* CH3-functionalized a-SiO2 with 4.1 Si-CH3 sites per nm², C atom (in C11H20O2; bonded to H and 2 C) of reacted 2,2,6,6-tetramethyl-3,5-heptanedione (enol) (turned into C12H23O2 (with CH3 from the slab, on Si)), θ = 0.34 nm⁻²: r2SCAN ΔSCF on r2SCAN+rVV10 geometries (remark: its lab check passed, but had no case like this; one small patch, and a learned potential made the glass; other products may be lower) C 1s core-electron binding energy (CEBE) from the adsorbate-free substrate's vacuum level on a scale anchored to one measured line 288.46 eV
* Ru(0001), with a quarter layer of O in hcp hollows (2×2), C atom (bonded to 3 H and Si; one of 3 alike) of intact adsorbed trimethyl(pyrrolidino)silane, coverage 0.99 per nm²: RPBE ΔSCF on r2SCAN+rVV10 geometries (remark: its lab check passed, but had no case like this; the hole is probably overscreened in this small cell; a charge-transfer final state, so the main line may lie higher) C 1s core-level binding energy (CLBE, Fermi-level reference, aligned to one measured peak) 284.72 eV
* W(110) (clean surface), C atom (in CH3S; bonded to 3 H and S) of reacted MeSH (split into CH3S (on W) and H (on W)), θ = 0.88 nm⁻²: PBEsol ΔSCF on r2SCAN+rVV10 geometries (remark: its lab check passed, but had no case like this; other products may be lower) C 1s core-level binding energy (CLBE, Fermi-level reference, aligned to one measured peak) 284.85 eV
* hydroxylated monoclinic HfO2(-111) surface (2.3 terminal OH/nm², 2.3 bridging OH/nm²), C atom (in CO2; bonded to 2 O, and to O of the surface) of reacted CO2 (turned into CHO3 (with OH from the slab, on Hf)), θ = 0.76 nm⁻²: r2SCAN ΔSCF on r2SCAN+rVV10 geometries (remark: its lab check passed, but had no case like this; other products may be lower; less sure, as electrons probably drifted into a level that the hole pulls down) C 1s core-electron binding energy (CEBE) from the adsorbate-free substrate's vacuum level on a scale anchored to one measured line 295.34 eV